First-principles data

amorphous InGaZnO4 generated with a cooling rate of 3 K/ps, O atom (neighbours Ga at 1.86 Å (which has 3 O), Zn at 1.93 Å (4 O), In at 2.15 Å (5 O); 2.1 Å from the defect) at an O vacancy (charge 0; the missing O was bonded to 3 Ga; nearest metals Ga at 1.7 Å, Ga at 1.9 Å, Ga at 2.4 Å, Ga at 2.8 Å and Zn at 3.3 Å), smeared by 1 eV, energy axis anchored to the peak position measured for ZnO by r2SCAN with half a core hole (remark: such values missed their lab check; a learned potential made the glass) => O K-edge absorption onset at a cross section of 0.25 Mb 531.20 eV, spectral centroid Ec of the oxygen K-edge absorption in the range 528 to 548 eV 538.71 eV, photon energy hν of the single maximum in the O K-edge photoabsorption cross-section 537.8 eV